Relaxed structures from a DFT study of interstitial Zn at the P core of the Lomer edge dislocation in GaP (F-43m)

They can include metastable forms and reference structures, such as a clean host or a free molecule. Learned potentials proposed many of the starting structures, and made any amorphous part.

The defect in the dipole's cell (Ga280P280Zn, charge -1, net moment 1 μB), relaxed in r2SCAN:
561
Lattice="19.1433 -19.3605 -1.9294 19.1434 19.3605 1.9258 0 0 15.4207" pbc="T T T"
Ga 19.197 -17.302 -0.002
P 17.386 -15.874 -0.002
P 21.205 -15.921 -0.002
Ga 19.666 -11.778 -0.002
Ga 23.51 -11.797 -0.003
Ga 15.909 -11.692 -0.002
Ga 12.147 -11.535 -0.001
P 17.819 -10.355 -0.002
P 21.598 -10.393 -0.003
P 25.499 -10.445 -0.003
P 10.21 -10.279 -0.001
P 14.076 -10.284 -0.002
Ga 8.304 -6.434 -0.002
Ga 12.118 -6.433 -0.002
Ga 15.862 -6.329 -0.003
Ga 19.575 -6.235 -0.005
Ga 23.453 -6.192 -0.007
Zn 27.397 -6.098 0.023
Ga 31.365 -6.129 -0.02
P 10.211 -5.175 -0.002
P 6.473 -5.04 -0.002
P 13.948 -5.04 -0.002
P 17.637 -4.853 -0.002
P 21.436 -4.836 0
P 25.336 -4.769 0.003
P 33.428 -4.796 -0.005
P 29.439 -4.677 0.012
Ga 8.998 -1.201 -0.002
Ga 11.415 -1.202 -0.002
Ga 5.349 -0.796 -0.002
Ga 15.061 -0.796 -0.003
Ga 1.511 -0.718 -0.004
Ga 18.89 -0.715 -0.006
Ga 22.731 -0.671 -0.01
Ga 35.938 -0.675 -0.011
Ga 32.031 -0.601 -0.003
P 18.833 -18.647 1.929
Ga 21.413 -14.553 1.926
Ga 17.597 -14.515 1.927
P 23.416 -13.2 1.924
P 19.553 -13.147 1.925
P 15.834 -13.02 1.924
Ga 10.212 -8.987 1.926
Ga 14.068 -8.99 1.926
Ga 17.823 -9.014 1.926
Ga 21.608 -8.999 1.923
Ga 25.515 -9.009 1.934
Ga 29.336 -9.019 1.934
P 8.28 -7.724 1.927
P 12.143 -7.724 1.926
P 15.943 -7.644 1.926
P 19.684 -7.605 1.924
P 23.533 -7.616 1.918
P 27.428 -7.57 1.91
Ga 10.209 -3.896 1.926
Ga 6.597 -3.734 1.927
Ga 13.822 -3.733 1.926
Ga 17.415 -3.497 1.925
Ga 21.175 -3.461 1.922
Ga 24.985 -3.422 1.9
Ga 33.757 -3.423 1.922
Ga 29.898 -3.341 1.904
P 8.46 -2.439 1.927
P 11.957 -2.439 1.927
P 4.955 -2.134 1.927
P 15.462 -2.132 1.926
P 19.205 -2.061 1.926
P 22.984 -2.023 1.929
P 31.94 -1.985 1.929
P 35.731 -2.034 1.924
P 26.531 -1.671 1.926
Ga 28.824 -1.076 1.921
Ga 7.871 1.832 1.927
Ga 12.536 1.832 1.926
Ga 3.908 2.012 1.927
Ga 16.496 2.015 1.926
Ga 20.343 2.067 1.926
Ga 34.555 2.114 1.924
Ga 24.101 2.166 1.925
Ga 27.694 2.527 1.924
Ga 30.989 2.515 1.924
P 10.204 2.99 1.926
P 6.004 3.331 1.927
P 14.402 3.333 1.926
P 18.339 3.446 1.926
P 22.135 3.519 1.926
P 25.755 3.746 1.925
P 32.933 3.729 1.925
P 29.346 4.076 1.925
Ga 8.273 7.432 1.927
Ga 12.135 7.427 1.925
Ga 16.058 7.555 1.925
Ga 19.895 7.587 1.925
Ga 23.653 7.672 1.925
Ga 27.416 7.827 1.925
P 10.209 8.895 1.926
P 14.068 8.902 1.924
P 17.965 8.966 1.925
P 21.743 9.007 1.925
P 25.487 9.078 1.925
Ga 23.705 13.03 1.924
Ga 16.158 13.127 1.915
Ga 19.999 13.119 1.922
P 18.138 14.519 1.926
P 21.929 14.507 1.925
Ga 23.445 -6.22 3.848
Ga 27.397 -6.14 3.801
P 21.447 -4.836 3.848
P 25.339 -4.775 3.838
P 29.435 -4.685 3.837
P 28.213 1.216 3.835
Ga 33.041 5.06 3.849
Ga 29.351 5.329 3.849
P 12.16 11.791 3.848
Ga 19.195 -17.303 3.858
P 17.386 -15.874 3.856
P 21.204 -15.922 3.854
Ga 19.664 -11.779 3.853
Ga 23.502 -11.806 3.855
Ga 15.908 -11.693 3.852
Ga 12.147 -11.536 3.852
P 25.492 -10.459 3.853
P 17.818 -10.356 3.853
P 21.596 -10.394 3.851
P 10.211 -10.278 3.853
P 14.075 -10.285 3.853
Ga 8.305 -6.434 3.855
Ga 12.12 -6.433 3.854
Ga 15.866 -6.33 3.855
Ga 19.582 -6.237 3.854
Ga 31.374 -6.157 3.861
P 10.212 -5.175 3.854
P 6.473 -5.04 3.855
P 13.951 -5.04 3.854
P 17.643 -4.854 3.853
P 33.418 -4.796 3.851
Ga 8.999 -1.201 3.855
Ga 11.416 -1.202 3.856
Ga 5.348 -0.797 3.857
Ga 15.062 -0.797 3.855
Ga 1.51 -0.718 3.859
Ga 18.891 -0.715 3.857
Ga 22.731 -0.669 3.861
Ga 35.936 -0.675 3.859
Ga 32.03 -0.599 3.852
Ga 26.474 -0.472 3.924
P 7.44 0.513 3.855
P 12.97 0.515 3.854
P 3.549 0.665 3.857
P 16.856 0.669 3.855
P 20.702 0.725 3.858
P 34.109 0.783 3.858
P 24.475 0.882 3.903
P 30.476 1.22 3.853
Ga 10.204 4.459 3.855
Ga 6.162 4.718 3.855
Ga 14.248 4.717 3.854
Ga 18.141 4.81 3.856
Ga 21.947 4.867 3.86
Ga 25.656 5.068 3.855
P 8.251 5.977 3.854
P 12.161 5.975 3.854
P 16.139 6.159 3.854
P 19.994 6.226 3.856
P 23.721 6.349 3.853
P 27.42 6.543 3.852
P 31.282 6.541 3.85
Ga 14.08 10.335 3.853
Ga 21.747 10.346 3.853
Ga 17.972 10.351 3.854
Ga 25.499 10.371 3.853
P 16.05 11.735 3.853
P 23.624 11.717 3.853
P 19.886 11.754 3.853
Ga 18.396 15.887 3.853
Ga 22.149 15.862 3.853
P 20.354 17.293 3.853
Ga 29.383 -3.234 5.741
P 27.098 -1.913 5.745
P 18.807 -18.655 5.781
Ga 21.409 -14.556 5.783
Ga 17.596 -14.515 5.783
P 23.413 -13.205 5.782
P 19.552 -13.147 5.781
P 15.836 -13.017 5.781
Ga 10.213 -8.987 5.782
Ga 14.067 -8.991 5.782
Ga 17.822 -9.015 5.782
Ga 21.6 -9.006 5.78
Ga 25.495 -9.018 5.773
Ga 29.353 -9.028 5.775
P 8.281 -7.724 5.783
P 12.143 -7.724 5.782
P 15.943 -7.646 5.782
P 19.683 -7.606 5.782
P 23.526 -7.618 5.78
P 27.426 -7.545 5.769
Ga 10.21 -3.894 5.782
Ga 6.585 -3.731 5.783
Ga 13.835 -3.731 5.782
Ga 17.452 -3.495 5.78
Ga 21.264 -3.464 5.777
Ga 25.199 -3.384 5.767
Ga 33.516 -3.393 5.773
P 8.455 -2.44 5.783
P 11.963 -2.44 5.782
P 4.933 -2.137 5.782
P 15.485 -2.136 5.78
P 19.263 -2.069 5.779
P 23.113 -2.035 5.777
P 35.591 -2.042 5.779
P 31.592 -1.941 5.773
Ga 7.87 1.83 5.783
Ga 12.54 1.83 5.783
Ga 3.906 2.011 5.785
Ga 16.502 2.013 5.785
Ga 20.351 2.064 5.79
Ga 34.554 2.113 5.786
Ga 24.095 2.173 5.833
Ga 27.695 2.529 5.764
Ga 31.001 2.528 5.769
P 10.205 2.987 5.782
P 6.003 3.33 5.782
P 14.406 3.331 5.783
P 18.344 3.444 5.785
P 22.135 3.526 5.801
P 25.756 3.75 5.785
P 32.942 3.74 5.778
P 29.348 4.079 5.773
Ga 8.273 7.423 5.784
Ga 12.143 7.418 5.785
Ga 16.06 7.554 5.783
Ga 19.897 7.587 5.785
Ga 23.654 7.672 5.782
Ga 27.418 7.828 5.778
P 10.216 8.88 5.784
P 14.07 8.901 5.782
P 17.966 8.966 5.784
P 21.745 9.008 5.782
P 25.488 9.078 5.78
Ga 23.705 13.031 5.782
Ga 16.153 13.125 5.79
Ga 19.996 13.12 5.784
P 18.133 14.519 5.781
P 21.928 14.506 5.781
Ga 19.185 -17.308 7.708
P 17.378 -15.878 7.707
P 21.197 -15.926 7.708
Ga 19.664 -11.779 7.709
Ga 23.502 -11.804 7.707
Ga 15.909 -11.692 7.709
Ga 12.146 -11.538 7.71
P 25.496 -10.45 7.705
P 17.818 -10.355 7.71
P 21.596 -10.394 7.709
P 10.213 -10.277 7.71
P 14.075 -10.286 7.71
Ga 8.302 -6.432 7.71
Ga 12.12 -6.432 7.709
Ga 15.869 -6.328 7.709
Ga 19.588 -6.234 7.709
Ga 23.447 -6.215 7.708
Ga 27.376 -6.125 7.701
Ga 31.326 -6.125 7.704
P 10.211 -5.175 7.71
P 6.467 -5.04 7.71
P 13.954 -5.04 7.71
P 17.65 -4.853 7.708
P 21.458 -4.836 7.708
P 25.345 -4.772 7.704
P 33.362 -4.779 7.707
P 29.349 -4.644 7.697
Ga 8.999 -1.2 7.71
Ga 11.419 -1.201 7.71
Ga 5.337 -0.799 7.71
Ga 15.079 -0.799 7.709
Ga 1.487 -0.722 7.711
Ga 18.929 -0.721 7.709
Ga 22.812 -0.678 7.709
Ga 35.891 -0.68 7.708
Ga 26.763 -0.596 7.701
Ga 31.936 -0.594 7.707
P 7.434 0.509 7.709
P 12.98 0.51 7.709
P 3.535 0.66 7.71
P 16.879 0.663 7.708
P 20.75 0.711 7.709
P 24.629 0.787 7.71
P 34.064 0.773 7.706
P 28.226 1.267 7.707
P 30.468 1.265 7.708
Ga 10.205 4.454 7.711
Ga 6.16 4.714 7.711
Ga 14.252 4.713 7.712
Ga 18.145 4.809 7.713
Ga 21.948 4.869 7.726
Ga 25.662 5.073 7.709
Ga 33.044 5.064 7.705
Ga 29.351 5.331 7.701
P 8.251 5.972 7.71
P 12.164 5.97 7.712
P 16.141 6.158 7.711
P 19.995 6.228 7.716
P 23.723 6.35 7.71
P 27.424 6.549 7.707
P 31.283 6.542 7.705
Ga 14.086 10.323 7.716
Ga 21.747 10.347 7.71
Ga 17.971 10.351 7.713
Ga 25.501 10.371 7.709
P 16.047 11.731 7.717
P 23.624 11.716 7.71
P 12.165 11.78 7.719
P 19.885 11.754 7.711
Ga 18.302 15.895 7.707
Ga 22.112 15.865 7.709
P 20.298 17.288 7.708
P 18.809 -18.654 9.636
Ga 21.411 -14.555 9.633
Ga 17.596 -14.516 9.633
P 23.415 -13.203 9.634
P 19.552 -13.148 9.635
P 15.836 -13.018 9.637
Ga 10.212 -8.986 9.638
Ga 14.067 -8.99 9.637
Ga 17.823 -9.014 9.637
Ga 21.602 -9.003 9.637
Ga 25.491 -9.021 9.637
Ga 29.346 -9.028 9.636
P 8.28 -7.723 9.638
P 12.143 -7.723 9.637
P 15.944 -7.644 9.637
P 19.685 -7.604 9.637
P 23.528 -7.615 9.638
P 27.418 -7.553 9.631
Ga 10.21 -3.894 9.637
Ga 6.583 -3.73 9.637
Ga 13.837 -3.73 9.637
Ga 17.458 -3.494 9.636
Ga 21.276 -3.461 9.638
Ga 25.214 -3.388 9.644
Ga 33.492 -3.383 9.637
Ga 29.347 -3.234 9.644
P 8.455 -2.44 9.637
P 11.964 -2.44 9.637
P 4.928 -2.138 9.637
P 15.489 -2.137 9.636
P 19.272 -2.071 9.636
P 23.131 -2.037 9.638
P 35.575 -2.043 9.635
P 27.137 -1.936 9.639
P 31.564 -1.94 9.636
Ga 7.867 1.828 9.637
Ga 12.546 1.827 9.636
Ga 3.9 2.008 9.637
Ga 16.514 2.008 9.636
Ga 20.371 2.057 9.635
Ga 24.157 2.112 9.637
Ga 34.542 2.106 9.633
Ga 27.698 2.546 9.636
Ga 30.998 2.545 9.636
P 10.206 2.983 9.637
P 5.999 3.327 9.637
P 14.414 3.326 9.636
P 18.358 3.438 9.635
P 22.176 3.492 9.636
P 32.943 3.744 9.634
P 25.756 3.751 9.635
P 29.349 4.093 9.635
Ga 8.271 7.422 9.636
Ga 12.141 7.419 9.637
Ga 16.06 7.551 9.64
Ga 19.892 7.594 9.638
Ga 23.657 7.675 9.637
Ga 27.421 7.829 9.636
P 10.208 8.888 9.636
P 14.068 8.898 9.643
P 17.961 8.969 9.64
P 21.744 9.009 9.637
P 25.491 9.079 9.637
Ga 23.696 13.034 9.636
Ga 16.12 13.143 9.638
Ga 19.978 13.126 9.637
P 18.105 14.522 9.636
P 21.914 14.507 9.636
Ga 21.949 4.866 11.548
Ga 19.196 -17.303 11.559
P 17.386 -15.874 11.561
P 21.204 -15.921 11.561
Ga 19.664 -11.779 11.563
Ga 23.504 -11.804 11.561
Ga 15.908 -11.694 11.565
Ga 12.147 -11.536 11.566
P 25.493 -10.454 11.564
P 17.818 -10.356 11.564
P 21.596 -10.395 11.564
P 10.211 -10.279 11.565
P 14.075 -10.285 11.564
Ga 8.301 -6.431 11.565
Ga 12.12 -6.431 11.564
Ga 15.869 -6.327 11.564
Ga 19.588 -6.233 11.565
Ga 23.45 -6.212 11.571
Ga 27.376 -6.15 11.591
Ga 31.323 -6.123 11.573
P 10.21 -5.174 11.565
P 6.467 -5.039 11.564
P 13.953 -5.039 11.564
P 17.649 -4.853 11.564
P 21.458 -4.835 11.566
P 25.348 -4.774 11.576
P 33.363 -4.779 11.565
P 29.347 -4.648 11.582
Ga 8.999 -1.2 11.564
Ga 11.418 -1.201 11.564
Ga 5.338 -0.798 11.565
Ga 15.078 -0.798 11.563
Ga 1.489 -0.721 11.564
Ga 18.926 -0.72 11.564
Ga 22.804 -0.672 11.564
Ga 35.894 -0.679 11.561
Ga 26.761 -0.599 11.581
Ga 31.945 -0.588 11.563
P 7.435 0.51 11.565
P 12.979 0.511 11.564
P 3.536 0.661 11.565
P 16.877 0.663 11.563
P 20.745 0.714 11.562
P 24.627 0.787 11.563
P 34.069 0.776 11.56
P 28.226 1.266 11.564
P 30.469 1.265 11.562
Ga 10.204 4.454 11.562
Ga 6.16 4.715 11.563
Ga 14.251 4.712 11.562
Ga 18.146 4.805 11.561
Ga 25.663 5.072 11.563
Ga 33.044 5.063 11.565
Ga 29.352 5.33 11.57
P 8.25 5.973 11.563
P 12.162 5.97 11.562
P 16.143 6.153 11.563
P 19.997 6.225 11.557
P 23.724 6.348 11.561
P 27.424 6.547 11.564
P 31.283 6.541 11.565
Ga 14.07 10.339 11.565
Ga 21.742 10.349 11.563
Ga 17.961 10.358 11.565
Ga 25.498 10.373 11.564
P 16.033 11.742 11.565
P 23.62 11.718 11.563
P 12.14 11.805 11.566
P 19.877 11.757 11.564
Ga 18.288 15.898 11.564
Ga 22.105 15.866 11.564
P 20.289 17.287 11.563
Ga 24.095 2.171 13.441
P 18.834 -18.647 13.488
Ga 21.413 -14.553 13.49
Ga 17.597 -14.515 13.49
P 23.416 -13.2 13.491
P 19.553 -13.147 13.491
P 15.834 -13.02 13.493
Ga 10.211 -8.987 13.492
Ga 14.067 -8.99 13.491
Ga 17.823 -9.014 13.49
Ga 21.608 -9 13.491
Ga 25.521 -9.002 13.486
Ga 29.326 -9.013 13.482
P 8.28 -7.724 13.491
P 12.142 -7.724 13.491
P 15.943 -7.645 13.49
P 19.684 -7.606 13.49
P 23.532 -7.616 13.494
P 27.427 -7.548 13.514
Ga 10.209 -3.894 13.492
Ga 6.585 -3.731 13.492
Ga 13.833 -3.73 13.491
Ga 17.448 -3.494 13.491
Ga 21.259 -3.46 13.496
Ga 25.182 -3.383 13.521
Ga 33.523 -3.389 13.497
Ga 29.41 -3.242 13.546
P 8.455 -2.44 13.491
P 11.962 -2.44 13.492
P 4.934 -2.137 13.493
P 15.482 -2.135 13.492
P 19.258 -2.067 13.492
P 23.102 -2.026 13.49
P 35.597 -2.04 13.489
P 27.095 -1.918 13.529
P 31.606 -1.933 13.492
Ga 7.87 1.831 13.491
Ga 12.539 1.83 13.49
Ga 3.906 2.011 13.49
Ga 16.501 2.013 13.488
Ga 20.351 2.064 13.483
Ga 34.555 2.113 13.483
Ga 27.696 2.527 13.506
Ga 31.002 2.527 13.501
P 10.204 2.987 13.491
P 6.003 3.33 13.492
P 14.405 3.331 13.491
P 18.344 3.442 13.489
P 22.135 3.524 13.473
P 25.756 3.748 13.487
P 32.943 3.739 13.492
P 29.349 4.078 13.498
Ga 8.271 7.425 13.489
Ga 12.139 7.419 13.488
Ga 16.059 7.552 13.488
Ga 19.896 7.585 13.486
Ga 23.654 7.672 13.489
Ga 27.417 7.827 13.492
P 10.211 8.884 13.49
P 14.067 8.899 13.486
P 17.965 8.964 13.487
P 21.744 9.007 13.489
P 25.488 9.077 13.49
Ga 23.696 13.034 13.49
Ga 16.12 13.144 13.493
Ga 19.979 13.126 13.491
P 18.106 14.522 13.492
P 21.914 14.507 13.491
Ga 26.474 -0.477 15.342
P 7.44 0.513 15.419
P 12.969 0.515 15.419
P 3.549 0.665 15.419
P 16.855 0.67 15.417
P 20.702 0.725 15.416
P 34.109 0.782 15.413
P 24.476 0.88 15.371
P 28.214 1.214 15.436
P 30.477 1.22 15.418
Ga 10.203 4.459 15.418
Ga 6.162 4.718 15.419
Ga 14.247 4.717 15.418
Ga 18.14 4.809 15.417
Ga 21.947 4.866 15.413
Ga 25.656 5.067 15.415
Ga 33.041 5.06 15.42
Ga 29.351 5.329 15.421
P 8.251 5.977 15.42
P 12.16 5.975 15.419
P 16.138 6.159 15.418
P 19.994 6.225 15.416
P 23.721 6.348 15.418
P 27.42 6.543 15.419
P 31.282 6.54 15.419
Ga 14.078 10.329 15.412
Ga 17.971 10.349 15.414
Ga 21.746 10.345 15.416
Ga 25.499 10.371 15.417
P 16.048 11.729 15.411
P 23.623 11.716 15.417
P 12.159 11.783 15.413
P 19.885 11.753 15.416
Ga 18.305 15.896 15.42
Ga 22.114 15.865 15.419
P 20.3 17.289 15.419
